Task: estimate the transition-state theory with Eckart tunneling on ωB97M-V//ωB97X-D3(BJ) result for the gas-phase conversion of Ni(CH$_{2}$CHCH$_{2}$)$_{2}$ to Ni(CH$_{2}$CHCH$_{2}$)Cl via protonolysis by HCl with release of CH$_{3}$CHCH$_{2}$ (remark: this method missed its lab check on rates).
Answer: common logarithm of the limiting high-pressure reaction probability per collision at 100 °C -9.4, common logarithm of the limiting high-pressure reaction probability per collision at 200 °C -8.3, common logarithm of the limiting high-pressure reaction probability per collision at 300 °C -7.4 and common logarithm of the limiting high-pressure reaction probability per collision at 400 °C -6.9

Q: What does B2GP-PLYP-D3(BJ)//ωB97X-D3(BJ) give for the gas-phase DEA reaction SiBr$_{2}$I$_{2}$ + e⁻ → SiBr$_{2}$I + I⁻ (remark: not checked against measurements)?
A: The E$_{th}$ (thermochemical, 0 K) is -0.02 eV.

Q: What does LAK on r²SCAN geometries give for an In atom (bonded to 5 O and 1 H; to 5 O without the defect; 2.12 Å from the defect) at an O vacancy holding one H (charge +1; as H on metal; the missing O was bonded to 2 In and 2 Zn; nearest metals Zn at 2.0 Å, Zn at 2.1 Å, In at 2.1 Å, In at 2.4 Å and Zn at 3.4 Å) in non-crystalline In-Zn oxide of metal composition In:Zn = 1:2 (remark: such values missed their lab check, which had only other elements; a learned potential made the glass; the sign means little, as η is near 1)?
A: The ¹¹⁵In quadrupolar coupling constant C_Q is -192 MHz.

Task: estimate the ωB97X-D3(BJ) result for gaseous WH (name: tungsten monohydride).
Answer: interatomic distance d(W-H) 1.721 Å

Task: estimate the r²SCAN on r²SCAN+rVV10 geometries result for the reaction Si-O + NH3 → Si-NH2 + H-O of one molecule with one Si-O bond in amorphous Si2N2O (at one 1.61 Å bond picked as typical, with the attacked Si bonded to 3 O and 1 N, and the leaving O to 2 Si at an angle of 122° to the bond) (remark: the same calculation in r2SCAN+rVV10 missed its lab check on reaction energies; a learned potential made the glass; other bonds change too; the attacked bond doesn't fully break).
Answer: energy of reaction from the separated gas molecule and glass, negative when energetically favored 2.25 eV

Task: estimate the RPBE//rev-vdW-DF2 result for the elementary step CHCO* + * → CH* + CO* on Ru(10-15) (remark: not checked against measurements).
Answer: reaction energy at infinite separation of the adsorbed species -0.68 eV

Q: What does harmonic transition-state theory on r²SCAN+rVV10//rev-vdW-DF2 give for the reaction TaCp2* → Ta(cyclo[CCHCHCHCH])(Cp)* + H* on Si-terminated TaSi2(10-12) (remark: the same calculation in rev-vdW-DF2 missed its lab check on barriers; the surface itself rearranges)?
A: The log10 of the forward rate constant in s⁻¹ at 200 °C is 8.7, the log10 of the forward rate constant in s⁻¹ at 300 °C is 9.4, the log10 of the forward rate constant in s⁻¹ at 400 °C is 9.9 and the log10 k$_{b}$ (s⁻¹ per site, unit coverages) at 300 °C is -0.9.

Task: estimate the r2SCAN result for an O atom (bonded to 1 In, 1 Ga and 2 Zn; 3.51 Å from the defect) at interstitial H (charge -1; as a hydroxyl; nearest metals Zn at 2.4 Å, Zn at 2.5 Å, Zn at 2.6 Å, In at 2.8 Å and Zn at 3.1 Å) in amorphous mixed oxide of indium, gallium and zinc in the atomic proportions 1:1:2 (remark: not checked against measurements; a learned potential made the glass; it may ionize in a larger cell; metals trap two of the electrons, and in HSE06 such forms are almost never as stable as charge +1; without the cell's charged background, about 0.2 eV higher per unit of positive charge; with the core hole its sign may differ).
Answer: initial-state oxygen 1s core-electron binding energy minus its mean value in the film without defects 0.52 eV and initial-state oxygen 1s core-electron binding energy minus that of the same atom without the defect -0.10 eV

Task: estimate the ωB97X-D3(BJ) result for gaseous Zn(OH) (name: hydroxozinc).
Answer: interatomic distance d(Zn-O) 1.822 Å

Task: estimate the ωB97M-V//ωB97X-D3(BJ) result for gaseous GaMe2(NMe2) (name: (dimethylamido)dimethylgallium) (remark: not checked against measurements; the ion is at best metastable).
Answer: EA_ad -0.24 eV and anion VDE 0.59 eV

Q: What does LAK on r²SCAN geometries give for an In atom (bonded to 5 O at 2.05 to 2.17 Å) in amorphous In-Ga-Zn oxide (In:Ga:Zn = 3:1:1) (defect-free, quenched sample 1) (remark: such values missed their lab check, which had only other elements; a learned potential made the glass)?
A: The ¹¹⁵In quadrupolar coupling constant C_Q is 153 MHz.

Task: estimate the r2SCAN result for an O atom (neighbours Ga at 1.85 Å (which has 4 O), Ga at 1.90 Å (4 O), Zn at 2.19 Å (5 O), Ga at 2.26 Å (5 O); 3.11 Å from the defect) at an O vacancy holding one H (charge -1; as H on metal; the missing O was bonded to 1 Ga and 3 Zn; nearest metals Ga at 1.6 Å, Zn at 1.6 Å, Ga at 2.0 Å, Ga at 3.2 Å and Ga at 3.3 Å) in amorphous mixed oxide of indium, gallium and zinc in the atomic proportions 1:3:2 (remark: not checked against measurements; a learned potential made the glass; it may ionize in a larger cell; metals trap two of the electrons, and in HSE06 such forms are almost never as stable as charge +1; without the cell's charged background, about 0.2 eV higher per unit of positive charge; with the core hole its sign may differ).
Answer: initial-state oxygen 1s core-electron binding energy minus its mean value in the film without defects 0.02 eV and initial-state oxygen 1s core-electron binding energy minus that of the same atom without the defect -0.52 eV